| Formula | Case | Method | Magnetization integrated over the atomic spheres of the Mo at 13.22 fs [μB] | Magnetization integrated over the atomic spheres of the Mo at 23.97 fs [μB] | Magnetization integrated over the atomic spheres of the Mo at 37.17 fs [μB] | Magnetization integrated over the atomic spheres of the Mo at 52.57 fs [μB] | Magnetization integrated over the atomic spheres of the Mo at 67.97 fs [μB] | Magnetization integrated over the atomic spheres of the Mo at 85.57 fs [μB] |
|---|---|---|---|---|---|---|---|---|
| initially clean Mo(110) with 21.5 H atoms added per nm² | recoil ejection of Mo from the surface, θ = 0° kick along the outward normal to Mo, 10.13 eV, anchored by 10 Mo-Mo and 4 Mo-H bonds, 1.17 Å below the highest atom, 0.84 nm² cell, 0 K, single trajectory | r2SCAN molecular dynamics | 0.00 | 2.11 | 2.97 | 3.34 | 3.28 | 3.67 |